{"formula": "monoclinic Al2B4SbAs5", "sg": "Cm", "xc": "GGA-PBEsol", "mean atomic volume [Å3/atom]": 17.1}
{"formula": "rhombohedral Ti2InS", "sg": "R-3m", "xc": "GGA-PBEsol", "D(E) averaged from about 0.4 eV below to about 0.4 eV above EF [states/eV per atom]": 0.797}
{"formula": "monoclinic Th2NAsO", "sg": "P2/m", "xc": "GGA-PBEsol", "remark": "doubtful", "static relative permittivity": 26.3}
{"formula": "Ta2W3C5", "sg": "Amm2", "case": "neutral Ta vacancy, 30-atom cell", "xc": "LDA", "D(E) averaged from about 0.4 eV below to about 0.4 eV above EF [states/eV per atom]": 0.439}
{"formula": "rhombohedral Cd4HgZnTe6", "sg": "R3", "xc": "PBE0", "theoretical widest DOS gap near the Fermi level EF [eV]": 1.892, "theoretical electronic gap between occupied and empty levels [eV]": 1.892}
{"formula": "rhombohedral NaHgF3", "sg": "R3c", "case": "neutral vacancy on the Na sublattice, 40-atom cell, from the pure elements", "xc": "r²SCAN", "formation energy E_f [eV]": 6.07}
{"formula": "tetragonal Co3Si", "sg": "I4/mcm", "xc": "HSE", "D(E) averaged from about 0.2 eV below to about 0.2 eV above EF [states/eV per atom]": 0.248, "degree of spin polarisation around EF [%]": -12.82, "maximum local spin moment [μ_B]": 1.785}
{"formula": "rhombohedral Ag3AuSe2", "sg": "R32", "case": "(10-10) slab, 8.4 Å film", "xc": "r²SCAN", "remark": "doubtful: it includes the strain energy of another functional's geometry", "surface energy [J m-2]": 0.21}